Calculated properties

According to scalar-relativistic CCSD(T), a pair of neutral Si and Sn atoms in vacuum (lowest electronic state found, head-on collision, vs. center-of-mass energy) (remark: not checked against measurements) has a distance of closest approach r0 at E = 1 eV of 1.846 Å, a distance of closest approach r0 at E = 3 eV of 1.743 Å, a distance of closest approach r0 at E = 10 eV of 1.552 Å, a distance of closest approach r0 at E = 30 eV of 1.307 Å, a distance of closest approach r0 at E = 100 eV of 1.021 Å and a distance of closest approach r0 at E = 300 eV of 0.791 Å.
At the scalar-relativistic r2SCAN level, a pair of neutral Cu and W atoms in vacuum (lowest electronic state found, head-on collision, vs. center-of-mass energy) (remark: not checked against measurements) shows a distance of closest approach r0 at E = 300 eV of 0.860 Å, a distance of closest approach r0 at E = 1000 eV of 0.650 Å and a distance of closest approach r0 at E = 3000 eV of 0.4757 Å.
According to scalar-relativistic PBE0, a pair of neutral Sb and Ir atoms in vacuum (lowest electronic state found, head-on collision, vs. center-of-mass energy) (remark: not checked against measurements; lacks spin-orbit coupling, which matters here) has a distance of closest approach r0 at E = 1 eV of 1.899 Å, a distance of closest approach r0 at E = 3 eV of 1.838 Å, a distance of closest approach r0 at E = 10 eV of 1.700 Å, a distance of closest approach r0 at E = 30 eV of 1.513 Å, a distance of closest approach r0 at E = 100 eV of 1.258 Å and a distance of closest approach r0 at E = 300 eV of 1.008 Å.
According to scalar-relativistic PBE0, a pair of neutral S and W atoms in vacuum (lowest electronic state found, head-on collision, vs. center-of-mass energy) (remark: not checked against measurements) has a distance of closest approach r0 at E = 1000 eV of 0.580 Å and a distance of closest approach r0 at E = 3000 eV of 0.410 Å.
At the scalar-relativistic Hartree-Fock level, an isolated pair of neutral V and Y atoms (lowest electronic state found, head-on collision, by centre-of-mass energy) (remark: not checked against measurements) shows a distance of closest approach r0 at E = 3 eV of 2.037 Å, a distance of closest approach r0 at E = 10 eV of 1.643 Å, a distance of closest approach r0 at E = 30 eV of 1.343 Å, a distance of closest approach r0 at E = 100 eV of 1.049 Å, a distance of closest approach r0 at E = 300 eV of 0.811 Å and a distance of closest approach r0 at E = 1000 eV of 0.575 Å.
According to scalar-relativistic LDA, an isolated pair of neutral F and Ti atoms (lowest electronic state found, head-on collision, by centre-of-mass energy) (remark: not checked against measurements) has a distance of closest approach r0 at E = 1 eV of 1.251 Å, a distance of closest approach r0 at E = 3 eV of 1.216 Å, a distance of closest approach r0 at E = 10 eV of 1.123 Å, a distance of closest approach r0 at E = 30 eV of 0.966 Å, a distance of closest approach r0 at E = 100 eV of 0.748 Å and a distance of closest approach r0 at E = 300 eV of 0.567 Å.
At the scalar-relativistic CCSD(T) level, a pair of neutral C and Lu atoms in vacuum (lowest electronic state found, head-on collision, vs. center-of-mass energy) (remark: not checked against measurements; less sure, as one determinant describes the pair poorly) shows a distance of closest approach r0 at E = 10 eV of 1.246 Å.
At the scalar-relativistic MP2 level, a pair of neutral Sr and Ba atoms in vacuum (lowest electronic state found, head-on collision, vs. center-of-mass energy) (remark: not checked against measurements; less sure, as one determinant describes the pair poorly) shows a distance of closest approach r0 at E = 3 eV of 2.599 Å.